Computed values

When the (101) surface of Bi2O2Se (space group I4/mmm) (11.2 Å film) is calculated with PBE+D4, the surface energy is 0.71 J/m2. When WMo3N4(11-20) surface (space group P-6m2) (5.7 Å thick film) is calculated with MACE-MPA-0 (machine-learned potential), the surface energy is 1.93 J/m2. When the (010) surface of HfTiSi2 (space group Pmc21) (10.2 Å film) is calculated with DFT (PBEsol), the surface energy is 2.61 J/m2. We ran DFT-LDA on the (010) surface of MoW5 (space group Cmmm) (13.5 Å film) (remark: doubtful: it includes the strain energy of another functional's geometry) and found that its surface energy is 3.85 J/m2. We ran DFT (PBEsol) on CdBe4S3Se2(11-20) surface (space group R3m) (5.4 Å thick film) and found that its surface energy is 0.49 J/m2. We ran PET-OMat-S (machine-learned potential) on rock-salt KH(1 1 0) surface (15.9 Å thick film) and found that its surface energy is 0.28 J/m2. When Mo(1 1 0) surface (space group Im-3m) (15.7 Å thick film) is calculated with PET-OMAD-S (machine-learned potential), the surface energy is 2.99 J/m2. Experimentally, Mo (bcc, Im-3m) has a mean surface energy of 2.2 J/m². When Fe(0 0 1) surface (space group Fm-3m) (3.4 Å thick film) is calculated with DFT (PBEsol) (remark: doubtful), the surface energy is 3.72 J/m2. As measured, Fe (Im-3m) has a mean surface energy of 1.95 J/m². When beta-Mn2V2O7(0 1 0) surface (space group C2/m) (12.8 Å thick film) is calculated with DFT-LDA, the surface energy is 0.94 J/m2. When TiMoCu2(0 1 0) surface (space group Pmn21) (9.6 Å thick film) is calculated with vdW-DF, the surface energy is 1.27 J/m2. We ran BLYP on Si2C(0 1 0) surface (space group C2221) (7.3 Å thick film) (remark: doubtful: it includes the strain energy of another functional's geometry) and found that its surface energy is 0.99 J/m2. When FeB-type TiSi(1 0 0) surface (space group Pnma) (6.5 Å thick film) is calculated with DFT (PBE), the surface energy is 2.29 J/m2. We ran r2SCAN meta-GGA on InGaZnO4(11-20) surface (space group R3m) (5.0 Å thick film) and found that its surface energy is 1.35 J/m2. When CoAgCu2(11-20) surface (space group P-6m2) (6.5 Å thick film) is calculated with r2SCAN meta-GGA (remark: doubtful: it includes the strain energy of another functional's geometry), the surface energy is 1.37 J/m2. We ran SevenNet-0 (machine-learned potential) on the (110) surface of K2Se3 (space group Cmc21) (6.0 Å film) and found that its surface energy is 0.12 J/m2. When OsRuAl4(1 0 0) surface (space group C2/m) (16.7 Å thick film) is calculated with PET-MAD-S 1.6+D3(BJ) (machine-learned potential), the surface energy is 2.14 J/m2.